Calculated properties

With rSCAN, we obtain for In₂SeS (space group #164) a hole mass (harmonic mean over directions) of 0.259 m_e.
With DFT-PBEsol, we obtain for YSi2TaO8 (space group I-4) a volume of 10 Å³/atom.
Calculations on a neutral vacancy on the Ba sublattice in Ba₂TiSnO₆ (space group #225) (30-atom cell) with r²SCAN+D3(BJ) (remark: doubtful) yield a net spin moment of the cell of 2 μB.
Calculations on the 4H-silicon carbide(101̄0) surface (8.0 Å film, hydrogen-capped) with HSE06@PBE yield an electron affinity of 1.9 eV.
With PET-OMAD-S (machine-learned potential), we obtain for a neutral vacancy on the Ta sublattice (6-fold site) in Ta₂NbN₃ (space group #174) (36-atom cell, from the pure elements) a defect formation energy of 4.0 eV.
With DFT-r2SCAN, we obtain for As substituting for P (next to 3 Ta and 3 W) in TaWMoP3 (space group P3m1) (1 in 12) a lattice constant a of 3.265 Å, a lattice constant c of 9.745 Å, a mean distance from the doped site to its 6 nearest neighbours of 2.555 Å and a change in volume per atom of 0.920 %.
Calculations on a freestanding sheet of YCI (space group #12) (2 layers) with PBE+D3(BJ) yield a mean distance to the nearest neighbour of 2.246 Å, a height between the outermost atoms of 17.33 Å and a mean spacing of the layers of 10.37 Å.
With DFT-PBEsol, we obtain for GeSn3PO7 (space group Pmm2) (far pair) (remark: doubtful: it includes the strain energy of another functional's geometry) an interaction energy of the pair (negative for attraction) of 0.400 eV.